DFT results

Formula & Space group & Method & Electron effective mass [mₑ] \\
\hline
AgLaOSe & P4/nmm, #129 & DFT-LDA & 0.22 \\